Task: estimate the DFT (PBEsol) result for Mg3S2Se in R3m (remark: without LO-TO splitting).
Answer: maximum zone-center phonon frequency (no LO-TO splitting) 363 1/cm

Task: estimate the TM result for LaTaSbO in P4/nmm.
Answer: formation energy from the elements -1.75 eV/atom

Task: estimate the rVV10 result for InGaSe2 in P3m1 (at 1 GPa).
Answer: min. optical phonon freq. at Γ (imag. as negative) 22.85 1/cm

Q: What does r2SCAN meta-GGA give for TaW in Cmm2, no. 35?
A: The cell length a is 3.218 angstrom, the unit-cell parameter b is 4.612 angstrom, the cell length c is 13.61 angstrom, the ρ is 17.99 g/cm³ and the average nearest-neighbor distance is 2.749 angstrom.

Task: estimate the r2SCAN meta-GGA result for In5N2As3 in I-4m2.
Answer: cell volume per atom 22.4 Å³/atom

Q: What does HLE17 give for MgInAlSe2S2 in C2, no. 5?
A: The hole effective mass mh* harmonically averaged over directions is 1.544 m_e.

Q: What does PET-OMat-S (machine-learned potential) give for Ga2PSb in Pmc2_1, no. 26?
A: The cell volume per atom is 25.2 Å³/atom.

Task: estimate the SevenNet-0 (machine-learned potential) result for SnSi3Ge6 in Cm, no. 8 (sheared by +3.38% between the [010] and [100] axes) (remark: without LO-TO splitting).
Answer: maximum zone-center phonon frequency (no LO-TO splitting) 336 1/cm

Q: What does PET-OMat-S (machine-learned potential) give for YTiN2 in R-3m (on the lattice of YHfN2) (remark: without LO-TO splitting)?
A: The maximum zone-center phonon frequency (no LO-TO splitting) is 489 1/cm.

Q: What does DFT (PBEsol) give for CsRb2BiF6 in R3, no. 146 (-0.5% (0001) biaxial strain)?
A: The elastic strain energy is 0.157 meV per atom and the half-trace of the in-plane stress tensor (compression negative) is -0.214 GPa.

Q: What does r2SCAN meta-GGA give for ZrSn2S2Se4 in P3m1, no. 156?
A: The average electron effective mass is 0.49 m_e.

Q: What does HSE06 hybrid DFT give for Zr2AgAl in Cmmm, no. 65?
A: The theoretical VBM–CBM gap is 0.00 eV.

Task: estimate the r2SCAN meta-GGA result for Ti2PdRhZn2In2 in P-4m2 (remark: without LO-TO splitting).
Answer: maximum zone-center phonon frequency (no LO-TO splitting) 246 1/cm

Q: What does r2SCAN+rVV10 give for GeSn2Si in Cm, no. 8?
A: The D(E) averaged from about 0.4 eV below to about 0.4 eV above EF is 0.081 states/eV per atom.

Q: What does r2SCAN meta-GGA give for CaAg2Ga3 in P6/mmm, no. 191 (using the CaPd2Ga3 cell parameters)?
A: The (ρλ)_c is 13.70 10⁻¹⁶ Ω m².

Q: What does DFT (PBEsol) give for ReFePd in P3m1, no. 156 (using the ReFeNi cell parameters)?
A: The theoretical VBM–CBM gap is 0.00 eV.